{"compound": "cubic NiO (100)/cubic PbS (100) interface", "method": "r2SCAN+rVV10", "ideal work of separation [J/m²]": 0.94, "minimum distance across the interface d_min [Å]": 2.67, "interfacial dipole [eV]": 0.73}
{"compound": "tetragonal LaOF (101)/rhombohedral RbHoS₂ (0001) interface", "method": "r2SCAN+rVV10", "ideal work of separation [J/m²]": 0.23, "minimum distance across the interface d_min [Å]": 3.08, "interfacial dipole [eV]": 0.60}